Computed values

At the BEEF-vdW on rev-vdW-DF2 geometries level, an ordered monolayer of the alcohol C12H26O (R-OH → RO* + H*, R = dodecyl, H* on a surface anion) on uncovered (10-10) surface of hexagonal wurtzite-type ZnO (4.47 molecules per nm², 3 per cell) (remark: not checked against measurements; protons moved, so the layer isn't quite the equation's product) shows a SAM formation energy per molecule vs the unfunctionalized surface and gas-phase precursor (negative if exothermic) of -1.83 eV. At the HSE level, Pd replacing Ti in rutile titanium dioxide (charge -2, spin 1, about D2h symmetry, nucleus: Ti with 6 O at 1.86 to 2.03 Å, 3.53 Å from the atom with the most spin, mean of 4 alike) shows a site spin magnetisation (Voronoi-cell integration) of 0.021 electrons and a d-projected spin magnetization within the atom's PAW sphere of 0.021 electrons. At the GGA-PBEsol level, Ta diffusion along the Σ5 (310)[001] symmetric tilt grain boundary in bcc Mo (remark: the same calculation in r2SCAN missed its lab check) shows an energy of substitutional Ta above the most favourable Ta configuration there of 0.00 eV, an energy of substitutional Ta paired with an Mo-site vacancy, relative to the lowest-energy Ta state there of 1.71 eV and an energy of the Ta interstitial/interstitialcy relative to the lowest-energy Ta configuration there of 1.94 eV. According to LAK ΔSCF on r²SCAN geometries, an N atom (bonded to 6 Ti at 2.08 to 2.25 Å; 2.8 Å from the defect's centre; 4.4 Å into the electrode from the electrode's other outer plane) at an N vacancy (4.4 Å into the electrode from the electrode's outer plane) in a stack of (010)-oriented monoclinic HfO₂ between two (001)-oriented TiN electrodes with O added at an areal density of 7.5 nm⁻² (remark: atoms' shifts narrowly missed their lab check; one small model of the interface) has a N 1s core-level shift relative to the same atom in the defect-free structure of -0.06 eV. At the r²SCAN with HSE06 band edges level, interstitial Fe in InAlP2 in P-4m2 (in the growth that favours it most, with chemical potentials relative to the elements of -0.14 eV for Fe) (remark: a lower state may be missing; not checked against measurements) shows a ΔE_f(q = +2) with the Fermi energy at the VBM of 0.34 eV, a ΔE_f(q = +1) with the Fermi energy at the VBM of 1.01 eV, a ΔE_f(q = 0) with the Fermi energy at the VBM of 2.56 eV, a ΔE_f(q = -1) with the Fermi energy at the VBM of 4.96 eV and a formation energy for E_F in the middle of the band gap of 2.14 eV. According to HSE06 on r²SCAN geometries, a Zn atom (bonded to 4 O; 3.10 Å from the defect) at interstitial H (charge -1; as H on metal; nearest metals In at 1.8 Å, Zn at 2.6 Å, In at 3.1 Å, Zn at 3.1 Å and Zn at 3.1 Å) in In-Zn-O in the amorphous phase (In:Zn at. ratio 1:1) (remark: such values missed their lab check; a learned potential made the glass; usually not the lowest form at this charge) has a ⁶⁷Zn quadrupole coupling constant (C_Q) of -30.8 MHz. According to r²SCAN+rVV10, the reaction Ga-O + H2S → Ga-SH + H-O of one molecule with one Ga-O bond in amorphous phase of Ga₂O₃ (at one 1.91 Å bond picked for a low transition state, with the attacked Ga bonded to 5 O, and the leaving O to 3 Ga at angles of 120° and 121° to the bond) (remark: not checked against measurements; a learned potential made the glass; the search is unsure in glasses with a metal) has a pre-reaction complex (PRC) formation energy from the free gas molecule and the empty glass host of -0.07 eV. At the RPBE//rev-vdW-DF2 level, Al(hfac) adsorbed on Al/Cu-terminated θ-CuAl2(101) (hfac: hexafluoroacetylacetonate) (remark: the same calculation in rev-vdW-DF2 missed its lab check) shows a formation energy w.r.t. Al(s) + H₂O(g) + CH₄(g) + HF(g) + H₂(g) of 10.12 eV. According to r²SCAN + Landauer transport, the hcp Ru (10-13)[1-210] symmetrical tilt grain boundary containing Sn (substituting for Ru, 2.25 solute atoms per nm²) (remark: this method missed its lab check on pure metals' clean boundaries; may not be converged) has an increase in resistance-area product over the clean boundary of 0.205 fΩ m², a RA product of 0.523 fΩ m², a R̄ of 47.9 % and an area-normalized Landauer conductance of 0.9159 ×10¹⁵ S/m². At the DD-r²SCAN level, N replacing O in rutile tin dioxide (net spin 0 μB at charge +5 and 1 μB at charge +4) (remark: it has rearranged away from the named sites; the same atoms are lower as another defect; an unsure charge correction) shows a configuration-coordinate difference ΔQ between the q = +5 and q = +4 equilibrium geometries of 3.81 amu^½ Å and a maximum atomic displacement between charge states +5 and +4 of 0.21 angstrom. At the r²SCAN on HSE06 geometries level, the complex formed by a monovacancy and a substitutional Bi impurity in α-germanium (at the measured lattice, charge -2, spin 1/2, about Cs symmetry, nucleus: Ge with 3 Ge at 2.47 to 2.52 Å, with the most spin, mean of 2 alike) (remark: probably depends on the cell's size; sensitive to the k-mesh; the isotropic part lacks core polarization) shows an isotropic ⁷³Ge hyperfine constant of -120 MHz and a ⁷³Ge anisotropic hf coupling A_aniso (A∥ = A_iso + 2A_aniso) of -6.56 MHz. At the PBEsol on rescaled r²SCAN geometries level, cleavage fracture on a (10-10) plane decorated with Sc_Ga substitutional defects in GaN (gallium nitride) in P6₃mc (wurtzite structure, 1.51 Sc per nm² or 1 per 4 primitive cells of the plane, neutral cell, cut between atomic planes 1.84 Å apart, with Ga and N outermost on both sides) (remark: not checked against measurements) shows a change in relaxed cleavage energy per scandium atom (energy of segregation from the crystal to the cleaved surface, negative means embrittlement) of -0.46 eV, a relative change in relaxed cleavage energy compared with the pristine crystal of -3.2 % and a relaxed W_sep (total for the two surfaces) of 3.43 J m⁻². According to PBEsol on HSE06 geometries, the complex formed by the Li interstitial and a substitutional Au impurity in diamond cubic silicon in Fd-3m (charge 0, spin 1, about C3v symmetry, nucleus: Au with 4 Si at 2.36 to 2.45 Å and 1 Li at 2.48 Å, part of the defect and with the most spin) (remark: transition-metal guests' couplings missed their lab check; the ground state is unsure; the orbital term is left out, and may be large) has a ¹⁹⁷Au Fermi contact term a_iso of -11.5 MHz and a ¹⁹⁷Au anisotropic hyperfine coupling b (A_∥ = a + 2b) of -6.62 MHz. According to r²SCAN + transition-state theory, hydrogen interstitial (H_i) in a-In-Sn-Zn-O with In:Sn:Zn = 4:1:1 (remark: a learned potential made the glass; the activation energy is too high, to judge by measurements on In-Ga-Zn oxides) has a standard deviation across samples of the Arrhenius activation energy of defect diffusion, charge state +1, 100 to 400 °C of 0.15 eV. At the r²SCAN on r²SCAN+rVV10 geometries level, a Zr atom (bonded to 4 Cl, and to F of the surface) of intact adsorbed ZrCl4 on F-terminated amorphous SiO₂ (4.1 F nm⁻²) (coverage 0.69 per nm²) (remark: one small patch, and a learned potential made the glass; the surface is metastable, as it has a lower form) shows a Zr Bader charge (ground state) of 2.35 e, a Bader charge of Zr with the core hole (hole charge included) of 2.28 e and a Bader electrons gained by the adsorbate upon core-hole creation (overestimates the charge transfer) of 0.06. According to HSE, Ga on Al's site next to Mg on Al's site in θ-Al2O3 in C2/m (charge +1, spin 1, on the Al site with 4 O at a mean 1.77 Å and the Al site with 6 O at a mean 1.93 Å, about C1 symmetry, nucleus: O with 2 Al at 1.83 to 1.97 Å and 1 Mg at 2.10 Å, 3.18 Å from the atom with the most spin) has a spin-up minus spin-down p occupation in the atom's PAW sphere of 0.646 electrons.